At the HSE06 level, a C–Y defect pair (CN–YAl) in wurtzite AlN (P6_3mc, No. 186) (charge 0, spin 1/2, about C3v symmetry, nucleus: N with 4 Al at 1.88 to 1.90 Å, 2.88 Å from the atom with the most spin, mean of 3 alike) shows a l = 1 component of the spin population in the atom's PAW sphere of 0.032 electrons.

At the PBEsol ΔSCF on HSE06 geometries level, a Ga atom (bonded to 1 H at 1.64 Å and 3 N at 1.94 to 1.97 Å; bonded to the added H; 0.9 Å into the GaN from the interface at the Ga face (0001) of GaN) at an O vacancy with added 2 H (charge 0; 0.7 Å into the amorphous Al2O3 from the interface at the Ga face (0001) of GaN) in a stack of Al2O3 layer on the (0001) surface of GaN (remark: atoms' shifts narrowly missed their lab check; one small model of the interface; the glass has partly ordered) shows a Ga 2p core-level shift relative to the same atom in the defect-free structure of 0.01 eV, a contribution of initial-state effects to the gallium 2p XPS shift compared with the same atom without the defect of 0.24 eV and a contribution of final-state screening to the gallium 2p XPS shift compared with the same atom without the defect of -0.23 eV.

According to r²SCAN, an O atom (bonded to 4 Zn; 2.95 Å from the defect) at interstitial H (charge -1; as H on metal; nearest metals Zn at 1.6 Å, Zn at 1.8 Å, Zn at 2.9 Å, In at 2.9 Å and In at 3.1 Å) in amorphous ternary oxide containing indium and zinc in a mole ratio of 2 to 1 (remark: not checked against measurements; a learned potential made the glass; usually not the lowest form at this charge; without the cell's charged background, about 0.2 eV higher per unit of positive charge; with the core hole its sign may differ) has an initial-state O 1s core-level binding energy shift relative to the O average in the defect-free film of -0.16 eV and an initial-state oxygen 1s core-electron binding energy minus that of the same atom without the defect of -0.14 eV.

According to HSE06-D3(BJ)//r2SCAN+rVV10, the etch step F2(g) → F (on a further Ge) + F (on a further H), with the surface's Ge-Ge and Ge-H parted, which frees HF, with the surface's Ge-Ge formed (the first reaction of F2 near the Ge-Ge back bond of (*Ge)(*GeH)GeF2; once the site has reacted with 1 HF) on Ge(110), with one H on each top Ge atom (1.36 nm² cell) (remark: its electronic state is in doubt; its k-points omit Γ, so the gap may be too wide; the saddle may be that of another motion) has a theoretical HOMO–LUMO gap of the thin slab at the transition state, including surface states of 1.33 eV.

According to PBEsol, the band of the Si-H stretch of SiH3 bonded to O (the 2nd highest in wavenumber of 3 such; one mode per cell) at the reacting site before the step O-H* + O-SiH3* → (O)2SiH2* + H2 (earlier: SiH3(NiPr2) binds at O-H and loses NiPr2 as HNiPr2) on amorphous InGaZnO4 with 6.9 OH per nm² (1.2 nm² cell) (remark: not checked against measurements; one small patch, and a learned potential made the glass; rough, from few k-points) has an I_IR per cell (in-plane, x + y) of 57 km/mol.

At the one-shot HSE06 on r2SCAN+rVV10 orbitals and geometries level, a free-standing TiO2(110) thin film (rutile, P42/mnm, 6 cation layers) (2×1 cell, bare faces, 2 nitrogen in place of oxygen and 1 oxygen vacancy per 38 Å² cell, dopants in the second cation layer) (remark: not checked against measurements) shows a dopant solution energy referenced to NH3 (taken up) and H2O (released) of 2.652 eV per N.

At the HSE06 on r2SCAN geometries level, one Sc atom incorporated in the a-SiC:H network with 42% H (q = +1, cell-to-cell mean) (remark: not checked against measurements; the glass is a bond-switching model; a lower path may be missing) shows a migration barrier over 10 Å from the lowest-energy site of 3.11 eV.

At the RPBE//r2SCAN+rVV10 level, a neutral Te atom on Si's site in clean Si(001)-(2×1) capped with a single atomic layer of As (surface cell area 2.36 nm²) (remark: r2SCAN+rVV10 missed its lab check) shows a segregation energy from the ninth to the second atomic layer, negative if favourable of -0.86 eV, a layer-9-to-layer-3 segregation energy, inter-row position, negative values favour segregation of -0.14 eV, a segregation energy from the ninth to the fourth atomic layer (under a dimer row), negative if favourable of 0.37 eV and an E_seg, 9th → 6th layer (negative if favorable) of -0.01 eV.

According to r²SCAN, one impact of a neutral 25 eV Kr atom on WSe2 in the monolayer limit (incident along the normal, aimed at a point 0.1 Å from the highest W atom, on a line that passes 1.84 Å from Se at the top and 1.87 Å from Se at the top, slab at 0 K, at the moment of the greatest force on the projectile) (remark: not checked against measurements; one trajectory, not a mean) has a system potential energy measured from that of the unperturbed target and the free projectile of 14.70 eV.

At the HSE06 level, a Sr–Li defect pair (Sr(Hf)–Li(i)) in m-HfO2 (ground-state configuration in each charge state) (remark: not checked against measurements) shows a relaxation volume in charge state -1 with the Fermi level at the valence band maximum of 16.3 Å^3, a relaxation volume of the defect with charge -1, electron chemical potential at the CBM of 16.3 Å^3, a dE_f/dε_∥ ((001) biaxial strain, tension positive, charge state -1, E_F = E_VBM) of -335 meV/% and a formation energy strain slope, uniaxial tension ∥ [100], q = -1, E_F − E_VBM = 0 of -162 meV/%.

At the DD-RSH-CAM level, a substitutional vanadium impurity at the Li site in ferroelectric LiNbO3 (remark: this method missed its lab check on levels) shows a zero-phonon line for electron capture in charge state +3 of 3.34 eV, a Franck–Condon shift for electron capture at charge +3 of 1.35 eV, an average phonon energy for electron capture in charge state +3 of 82 meV, a lower-bound estimate of the Huang–Rhys parameter S for electron trapping in charge state +3 of 16.4, a classical barrier height E_b for radiationless electron capture at defect charge +3 of 0.73 eV and a photoluminescence peak energy for radiative recombination of a conduction-band electron with the defect in charge state +3 of 1.99 eV.

According to HSE06 on r2SCAN+rVV10 geometries, α-PbO2-type TiO2 with 1 Be for Ti and 2 Sb for Ti in 16 formula units (lowest arrangement found, stress-free, space group P1) (remark: not checked against measurements; the α-PbO2-type cell is partly reconstructed; the α-PbO2-type cell's phonons weren't tested) has a theoretical energy band gap of 4.12 eV.

At the DD-r2SCAN level, a substitutional Bi impurity at the Sn site (BiSn) in rutile SnO2 (N↑ − N↓ equivalent to 0 μB at q = +1 and 1 μB at q = 0) shows a mass-weighted structural difference ΔQ = (Σ m_i ΔR_i²)^½ between charge states +1 and 0 of 1.41 amu^½ Å and a maximum ionic displacement between the +1 and 0 charge states of 0.11 Å.

According to r2SCAN on HSE06 geometries, an Al–Al defect pair (AlHf–AlZr) in ordered Hf0.5Zr0.5O2 (Pc, No. 7) (polar orthorhombic phase, Hf and Zr in alternate (001) planes, charge -1, spin 1/2, about C1 symmetry, nucleus: O with 1 Al at 1.99 Å, 1 Zr at 2.40 Å and 1 Hf at 2.42 Å, with the most spin) (remark: this charge is never the stable one) has a ¹⁷O quadrupolar coupling constant C_Q of -12.1 MHz and a ∫(ρ↑ − ρ↓) dV over the atom's Voronoi cell of 0.759 electrons.

According to r2SCAN+rVV10, the reaction O-H* + HfCl4 → O-HfCl3* + HCl (first ligand exchange) on chlorinated α-Al2O3(0001) bearing 5.1 nm⁻² terminal Cl and 5.1 nm⁻² bridging OH (1.37 nm² surface cell) has an E_HOMO − E_vac of the slab before the reaction step of -8.76 eV, an E_LUMO of the slab vs. vacuum (before the step) of -2.81 eV, an E_HOMO − E_vac of the slab after the reaction step with any gaseous product removed of -7.92 eV and a lowest unoccupied orbital energy of the slab on the vacuum scale after the step, once any gaseous product has left of -3.95 eV.

According to TASK on r2SCAN geometries, MgZnO2 (Pmc21) with Al on 6.25% of the Mg sites (1.3×10²¹ cm⁻³) (ordered alloy, periodic array of neutral dopants, at the undoped r2SCAN lattice, no spin-orbit coupling) (remark: the same calculation in HSE06 missed its lab check) has an E_F − E_V of 4.675 eV, an increase in the optical gap ΔE_g,opt of 0.908 eV, an optical (conductivity) effective mass of electrons of 0.516 m₀ and a Drude plasma frequency of 1.88 eV.